First-principles data

## Ta6V13WS38 in P-3
r2SCAN results
remark: the magnetic order is undecided
net magnetization: 0.26 μ_B/atom

## K4Li8Bi3Sb in Pm-3m
HSE06 results
net magnetization: 0.00 μ_B/atom

## VWO4 in Pbcn
r2SCAN results
remark: the magnetic order is undecided
net magnetization: 0.00 μ_B/atom

## BaSrHfGeO6 in F-43m
r2SCAN results
net magnetization: 0.00 μ_B/atom

## NaNbMo3Se6S2 in P63/mmc
r2SCAN+rVV10 results
net magnetization: 0.00 μ_B/atom

## LaZr3N5 in C2/m
r2SCAN results
net magnetization: 0.00 μ_B/atom

## Cs2KYH6 in P21
r2SCAN results
net magnetization: 0.00 μ_B/atom

## Mg3Hf4NbN8 in P-4m2
r2SCAN results
remark: the magnetic order is undecided
net magnetization: 0.00 μ_B/atom

## chromium diboride in R-3m
r2SCAN results
net magnetization: 0.00 μ_B/atom

## Ba3CaMgSi2N6 in Fdd2
r2SCAN results
net magnetization: 0.00 μ_B/atom

## Cu15IrB16S32 in P-4
r2SCANh results
net magnetization: 0.00 μ_B/atom

## Cu7Pd24InS14 in Cm
r2SCAN results
net magnetization: 0.00 μ_B/atom